{"compound": "am-InGaZnO₄", "system": "O atom (bonded to 2 Ga and 1 Zn; 3.78 Å from the defect) at interstitial H (charge -1; as a hydroxyl; nearest metals Zn at 2.3 Å, In at 2.4 Å, Zn at 2.4 Å, Zn at 2.5 Å and Zn at 2.8 Å)", "method": "r2SCAN meta-GGA", "remark": "such values missed their lab check; a learned potential made the glass; it may ionize in a larger cell; metals trap two of the electrons, and in HSE06 such forms are almost never as stable as charge +1; includes a lasting rearrangement of the glass", "¹⁷O quadrupole coupling constant (C_Q) [MHz]": 4.18, "quadrupolar asymmetry parameter η_Q": 0.62}